DFT results

tetragonal RbNaNi2Rh2AlSi3 [P4mm] by r²SCAN+rVV10 => energy of formation -0.46 eV/atom